DFT results

TiGeO$_3$ (R-3); Boltzmann equation in r2SCAN+U+rVV10; wave-like tunneling fraction of the lattice thermal conductivity at 300 K from the Boltzmann transport equation with r2SCAN+U 3.32 %; average phonon linewidth-to-frequency ratio at 300 K from the Boltzmann transport equation with r2SCAN+U 3.27 %; r2SCAN+U+rVV10 mean lattice thermal conductivity κ$_l$ at 300 K 11.95 W/(m·K)
Ti$_{2}$GdNaO$_{6}$ (Pmn2$_{1}$); Boltzmann equation in r2SCAN+U; wave-like tunneling fraction of the lattice thermal conductivity at 300 K from the Boltzmann transport equation with r2SCAN+U 26.36 %; mean phonon Γ/ω (r2SCAN+U, 300 K) 3.4 %
CsCu$_3$O$_2$ (P-3m1); Boltzmann equation in r2SCAN+U; wave-like tunneling fraction of the lattice thermal conductivity at 300 K from the Boltzmann transport equation with r2SCAN+U 12.28 %; κ$_L$,max/κ$_L$,min at 300 K from the r²SCAN+U phonon BTE 3.32; lowest directional κ$_L$ at 300 K (r2SCAN+U, phonon BTE) 0.50 W/(m·K); average phonon linewidth-to-frequency ratio at 300 K from the Boltzmann transport equation with r2SCAN+U 3.95 %; mean phonon thermal conductivity κ$_{ph}$ at 300 K calculated using r2SCAN with a Hubbard U correction 1.27 W/(m·K)
MgNiF$_6$ (R-3); Boltzmann equation in r2SCAN+U; wave-like tunneling fraction of the lattice thermal conductivity at 300 K from the Boltzmann transport equation with r2SCAN+U 3.27 %; κ$_L$,max/κ$_L$,min at 300 K from the r²SCAN+U phonon BTE 1.32; lowest directional κ$_L$ at 300 K (r2SCAN+U, phonon BTE) 9.23 W/(m·K); average phonon linewidth-to-frequency ratio at 300 K from the Boltzmann transport equation with r2SCAN+U 1.83 %; mean phonon thermal conductivity κ$_{ph}$ at 300 K calculated using r2SCAN with a Hubbard U correction 10.23 W/(m·K)
NiSeO$_4$ (Cmcm); Boltzmann equation in r2SCAN+U; wave-like tunneling fraction of the lattice thermal conductivity at 300 K from the Boltzmann transport equation with r2SCAN+U 2.25 %; mean phonon Γ/ω (r2SCAN+U, 300 K) 1.6 %
3R-CuRhO$_2$; Boltzmann equation in r2SCAN+U; wave-like tunneling fraction of the lattice thermal conductivity at 300 K from the Boltzmann transport equation with r2SCAN+U 0.10 %; κ$_L$,max/κ$_L$,min at 300 K from the r²SCAN+U phonon BTE 1.14; lowest directional κ$_L$ at 300 K (r2SCAN+U, phonon BTE) 64.20 W/(m·K); mean phonon Γ/ω (r2SCAN+U, 300 K) 0.6 %; mean phonon thermal conductivity κ$_{ph}$ at 300 K calculated using r2SCAN with a Hubbard U correction 70.01 W/(m·K)
3R-AgFeO$_2$; Boltzmann equation in r2SCAN+U; wave-like tunneling fraction of the lattice thermal conductivity at 300 K from the Boltzmann transport equation with r2SCAN+U 0.68 %; average phonon linewidth-to-frequency ratio at 300 K from the Boltzmann transport equation with r2SCAN+U 1.73 %
beta-Cu$_3$V$_2$O$_8$; Boltzmann equation in r2SCAN+U; wave-like tunneling fraction of the lattice thermal conductivity at 300 K from the Boltzmann transport equation with r2SCAN+U 8.50 %; average phonon linewidth-to-frequency ratio at 300 K from the Boltzmann transport equation with r2SCAN+U 2.05 %
Hf$_2$MoO$_6$ (P-1); Boltzmann equation in r2SCAN+U; wave-like tunneling fraction of the lattice thermal conductivity at 300 K from the Boltzmann transport equation with r2SCAN+U 1.69 %; average phonon linewidth-to-frequency ratio at 300 K from the Boltzmann transport equation with r2SCAN+U 1.27 %
Ni$_2$Ge$_3$O$_8$ (C2/m); Boltzmann equation in r2SCAN+U; wave-like tunneling fraction of the lattice thermal conductivity at 300 K from the Boltzmann transport equation with r2SCAN+U 2.10 %; average phonon linewidth-to-frequency ratio at 300 K from the Boltzmann transport equation with r2SCAN+U 1.36 %
V2Si2O7 (P-1); Boltzmann equation in r2SCAN+U; wave-like tunneling fraction of the lattice thermal conductivity at 300 K from the Boltzmann transport equation with r2SCAN+U 6.00 %; average phonon linewidth-to-frequency ratio at 300 K from the Boltzmann transport equation with r2SCAN+U 2.20 %
Li2NiO2 (P-3m1); Boltzmann equation in r2SCAN+U; wave-like tunneling fraction of the lattice thermal conductivity at 300 K from the Boltzmann transport equation with r2SCAN+U 2.69 %; average phonon linewidth-to-frequency ratio at 300 K from the Boltzmann transport equation with r2SCAN+U 1.87 %
NiGeO$_3$ (R-3); Boltzmann equation in r2SCAN+U; wave-like tunneling fraction of the lattice thermal conductivity at 300 K from the Boltzmann transport equation with r2SCAN+U 2.00 %; average phonon linewidth-to-frequency ratio at 300 K from the Boltzmann transport equation with r2SCAN+U 1.20 %
MoP$_2$O$_7$ (C2); Boltzmann equation in r2SCAN+U; wave-like tunneling fraction of the lattice thermal conductivity at 300 K from the Boltzmann transport equation with r2SCAN+U 3.00 %; average phonon linewidth-to-frequency ratio at 300 K from the Boltzmann transport equation with r2SCAN+U 1.70 %
Na$_3$MoO$_4$ (Pmn2$_1$); Boltzmann equation in r2SCAN+U; wave-like tunneling fraction of the lattice thermal conductivity at 300 K from the Boltzmann transport equation with r2SCAN+U 12.96 %; average phonon linewidth-to-frequency ratio at 300 K from the Boltzmann transport equation with r2SCAN+U 3.27 %
CuWO$_3$F$_2$ (P2$_1$/m); Boltzmann equation in r2SCAN+U; wave-like tunneling fraction of the lattice thermal conductivity at 300 K from the Boltzmann transport equation with r2SCAN+U 14.93 %; average phonon linewidth-to-frequency ratio at 300 K from the Boltzmann transport equation with r2SCAN+U 4.02 %
MoI3 (P63/mcm); Boltzmann equation in r2SCAN+U+rVV10; wave-like tunneling fraction of the lattice thermal conductivity at 300 K from the Boltzmann transport equation with r2SCAN+U 2.38 %; average phonon linewidth-to-frequency ratio at 300 K from the Boltzmann transport equation with r2SCAN+U 1.36 %
Mg$_2$FeNb$_2$O$_8$ (C2/c); Boltzmann equation in r2SCAN+U; wave-like tunneling fraction of the lattice thermal conductivity at 300 K from the Boltzmann transport equation with r2SCAN+U 13.00 %; average phonon linewidth-to-frequency ratio at 300 K from the Boltzmann transport equation with r2SCAN+U 1.80 %
MnGeO$_3$ (C2/c); Boltzmann equation in r2SCAN+U; wave-like tunneling fraction of the lattice thermal conductivity at 300 K from the Boltzmann transport equation with r2SCAN+U 8.54 %; average phonon linewidth-to-frequency ratio at 300 K from the Boltzmann transport equation with r2SCAN+U 2.03 %
BaTbCuO$_2$(BO$_3$) (P4bm); Boltzmann equation in r2SCAN+U; wave-like tunneling fraction of the lattice thermal conductivity at 300 K from the Boltzmann transport equation with r2SCAN+U 11.19 %; average phonon linewidth-to-frequency ratio at 300 K from the Boltzmann transport equation with r2SCAN+U 3.14 %
Ca$_2$Mn$_3$O$_8$ (C2/m); Boltzmann equation in r2SCAN+U; wave-like tunneling fraction of the lattice thermal conductivity at 300 K from the Boltzmann transport equation with r2SCAN+U 2.00 %; mean phonon Γ/ω (r2SCAN+U, 300 K) 0.8 %
ScCrSbO$_6$ (Cc); Boltzmann equation in r2SCAN+U; wave-like tunneling fraction of the lattice thermal conductivity at 300 K from the Boltzmann transport equation with r2SCAN+U 5.89 %; mean phonon Γ/ω (r2SCAN+U, 300 K) 1.7 %
CaCu$_2$O$_4$ (I4$_1$/a); Boltzmann equation in r2SCAN+U; wave-like tunneling fraction of the lattice thermal conductivity at 300 K from the Boltzmann transport equation with r2SCAN+U 1.98 %; κ$_L$,max/κ$_L$,min at 300 K from the r²SCAN+U phonon BTE 1.33; lowest directional κ$_L$ at 300 K (r2SCAN+U, phonon BTE) 15.11 W/(m·K); average phonon linewidth-to-frequency ratio at 300 K from the Boltzmann transport equation with r2SCAN+U 0.96 %; average lattice thermal conductivity at 300 K from the Boltzmann transport equation with r2SCAN+U 16.75 W/(m·K)
Cu2CdO4 (I41/a); Boltzmann equation in r2SCAN+U; wave-like tunneling fraction of the lattice thermal conductivity at 300 K from the Boltzmann transport equation with r2SCAN+U 4.00 %; κ$_L$,max/κ$_L$,min at 300 K from the r²SCAN+U phonon BTE 1.26; lowest directional κ$_L$ at 300 K (r2SCAN+U, phonon BTE) 8.50 W/(m·K); average phonon linewidth-to-frequency ratio at 300 K from the Boltzmann transport equation with r2SCAN+U 1.50 %; mean phonon thermal conductivity κ$_{ph}$ at 300 K calculated using r2SCAN with a Hubbard U correction 9.20 W/(m·K)